Computed values

Task: estimate the DFT-r2SCAN result for zinc-blende manganese monotelluride (constrained to the MgTe lattice).
Answer: net magnetic moment 2.50 μB per atom

Task: estimate the PBEsol+SOC result for RuCoGa2 [P4/mmm] (on the lattice of RuPtGa2).
Answer: net magnetic moment 0.07 μB per atom

Task: estimate the DFT (LDA) result for LiFeF6 (lithium iron fluoride) [R-3].
Answer: net magnetic moment 0.38 μB per atom

Task: estimate the r²SCAN+rVV10 result for MnPbSeTe [P4mm] (remark: not the ground state).
Answer: net magnetic moment 1.25 μB per atom

Q: What does DFT-r2SCAN give for Ta2Ti3N5 [P-6m2] (on the lattice of Ta2W3N5) (remark: doubtful: two programs disagree under PBEsol)?
A: The net magnetic moment is 0.28 μB per atom.

Task: estimate the r²SCAN+rVV10 result for Mn2RhIn [F-43m] (remark: not the ground state).
Answer: net magnetic moment 2.04 μB per atom

Task: estimate the LDA+U result for NiSnF6 (nickel tin fluoride) [R-3] (pressure: 5 GPa).
Answer: net magnetic moment 0.25 μB per atom

Task: estimate the DFT (LDA) result for NaRhF6 [R-3] (-2.4% biaxial strain in the (0001) plane).
Answer: net magnetic moment 0.25 μB per atom

Task: estimate the r²SCAN+rVV10 result for AsMnS4 [C2/m].
Answer: net magnetic moment 0.38 μB per atom

Task: estimate the DFT (LDA) result for L12 Pd3V.
Answer: net magnetic moment 0.30 μB per atom

Task: estimate the HISS result for CrNi5 [P-62m].
Answer: net magnetic moment 1.36 μB per atom

Task: estimate the EV93 result for θ-MnN [I4/mmm] (+3% uniaxial strain along [110], other dimensions held).
Answer: net magnetic moment 0.00 μB per atom

Q: What does AM05 give for Mn3Pt2 intermetallic [P4/mmm] (+2% strain along the [100] axis, no transverse cell relaxation) (remark: not the ground state; doubtful)?
A: The net magnetic moment is 1.81 μB per atom.

Task: estimate the DFT-PBEsol result for Y6Co4NiPd intermetallic [I4/mmm] (uniaxially strained by +1.2% along [100]).
Answer: net magnetic moment 0.17 μB per atom

Q: What does HSEsol give for FeSb2 (iron diantimonide) [I4/mcm]?
A: The net magnetic moment is 0.96 μB per atom.

Q: What does DFT-r2SCAN give for CrFe2Pd2 [I4/mmm] (remark: doubtful)?
A: The net magnetic moment is 0.61 μB per atom.